First-principles data

Q: What does r²SCAN give for the (001) surface of MnCr3O6 (P21)?
A: The ionization energy is 4.87 eV.

Task: estimate the r²SCAN result for the (001) surface of AlP (P2/m).
Answer: ionization energy 5.90 eV

Q: What does r²SCAN give for the (104) surface of Ca3Zr5O13 (P-1)?
A: The ionization energy is 6.43 eV.

Task: estimate the r²SCAN+rVV10 result for a (010) slab of PbVO3(OH) (P-1, No. 2).
Answer: ionization energy 5.46 eV

Q: What does r²SCAN give for a (001)-oriented Li2Ga2TiGeO8 surface (P212121, No. 19)?
A: The ionization energy is 6.31 eV.

Q: What does r²SCAN+rVV10 give for a (0001)-oriented BN surface (P63/mmc, No. 194)?
A: The ionization energy is 5.75 eV.

Task: estimate the r²SCAN result for the (110) surface of Ba2AlNbO6 (Fm-3m).
Answer: ionization energy 6.06 eV

Q: What does r²SCAN give for a (112)-oriented KNaTlGaF6 surface (P42/mmc, No. 131)?
A: The ionization energy is 7.12 eV.

Task: estimate the r²SCAN result for the (10-10) surface of CuZn2ScO4 (P-3m1).
Answer: ionization energy 4.49 eV

Q: What does r²SCAN+rVV10 give for the (0001) surface of Ba6WO6F6 (R-3)?
A: The ionization energy is 5.13 eV.

Task: estimate the r²SCAN+rVV10 result for a (0001)-oriented BSe surface (P-62c, No. 190).
Answer: ionization energy 5.70 eV

Q: What does GGA-PBEsol give for the (100) surface of CaCdNb2O7 (Ima2)?
A: The ionization energy is 6.16 eV.

Task: estimate the r²SCAN result for the (100) surface of Cd2Zr3O8 (C2/m).
Answer: ionization energy 6.38 eV

Task: estimate the r²SCAN+rVV10 result for a (110)-oriented CuBe2AlTe4 surface (Pmn21, No. 31).
Answer: ionization energy 5.28 eV

Q: What does r²SCAN give for a (100)-oriented K2AgSbO4 surface (P4/mmm, No. 123)?
A: The ionization energy is 3.97 eV.

Task: estimate the r²SCAN+rVV10 result for a (001)-oriented Ba3ScBi3 surface (Cmce, No. 64).
Answer: ionization energy 3.36 eV

Task: estimate the r²SCAN result for the (010) surface of Li5TiN3 (Imm2).
Answer: ionization energy 3.62 eV

Task: estimate the r²SCAN result for a (10-14)-oriented Cd3(CO3)2 surface (R-3c, No. 167).
Answer: ionization energy 5.81 eV

Task: estimate the r²SCAN result for a (100)-oriented Tl2GeO3 surface (P-1, No. 2).
Answer: ionization energy 5.19 eV

Q: What does r²SCAN+U give for a (100)-oriented Ba2FeTaO6 surface (P4/mmm, No. 123)?
A: The ionization energy is 5.13 eV.

Task: estimate the r²SCAN result for a (101)-oriented Ba3Ge2S2 surface (P2/c, No. 13).
Answer: ionization energy 2.77 eV

Task: estimate the r²SCAN+rVV10 result for the (100) surface of NaLi3TiTeSe3 (Pnma).
Answer: ionization energy 5.50 eV

Task: estimate the r²SCAN+rVV10 result for a (001)-oriented Na2AgAs surface (Cmme, No. 67).
Answer: ionization energy 3.74 eV

Q: What does r²SCAN+rVV10 give for a (102)-oriented In7AlAs8 surface (C2, No. 5)?
A: The ionization energy is 5.17 eV.

Q: What does r²SCAN+U+rVV10 give for a (10-2)-oriented Cu2B2O5 surface (P-1, No. 2)?
A: The ionization energy is 6.45 eV.

Q: What does r²SCAN+U+rVV10 give for a (010)-oriented Cu2AuO4 surface (C2/c, No. 15)?
A: The ionization energy is 5.64 eV.

Task: estimate the r²SCAN+U result for the (110) surface of NiAl2O4 (P4122).
Answer: ionization energy 5.88 eV

Q: What does r²SCAN give for a (101)-oriented AgCd2AlO4 surface (I-42m, No. 121)?
A: The ionization energy is 5.85 eV.

Task: estimate the r²SCAN result for a (100)-oriented BeGa2Si2O8 surface (I41/acd, No. 142).
Answer: ionization energy 7.88 eV

Task: estimate the r²SCAN result for the (100) surface of K2PdSi5S12 (P4/n).
Answer: ionization energy 5.05 eV

Q: What does r²SCAN give for a (10-10)-oriented Mg3BN3 surface (P63/mmc, No. 194)?
A: The ionization energy is 3.78 eV.

Task: estimate the r²SCAN result for a (102)-oriented BaCuSF surface (P4/nmm, No. 129).
Answer: ionization energy 3.06 eV